Calculated properties

1. In on Hf's site near the interface of amorphous HfO2 on amorphous InGa3Zn2O8, 1.8 Å into the amorphous HfO2 from interface 1, at a site bonded to 6 O: DFT-HSE06 (remark: one site in one model; shallow levels aren't counted) thermodynamically stable charge state with E_F at the valence band maximum of amorphous InGa₃Zn₂O₈ 1 e, stable charge q with the Fermi energy at the amorphous InGa₃Zn₂O₈ conduction-band edge -1 e
2. Mg_Al near the a-Al₂O₃/a-InGa₃Zn₂O₈ interface, site in the amorphous InGa₃Zn₂O₈ film, 0.0 Å off interface 1, CN = 5 (O): HISS (remark: one site in one model; shallow levels aren't counted) thermodynamically stable charge state with E_F at the valence band maximum of amorphous InGa₃Zn₂O₈ 1 e, stable charge q with the Fermi energy at the amorphous InGa₃Zn₂O₈ conduction-band edge -1 e